Computed values

At the r2SCAN+rVV10 level, the initially bare MgO(100) surface at HCl coverage of 5.7 nm⁻² (cell area 1.41 nm²) (remark: a rebuilt layer, which a real surface needn't reach; from a provisional projection) shows a pre-modification mean ICOHP of the back bonds to Mg that survive, at surface O that becomes bonded to 1 added H of -1.45 eV and a mean ICOHP of the intact O–Mg back bonds after modification, for surface O bonded to 1 added H of -1.13 eV.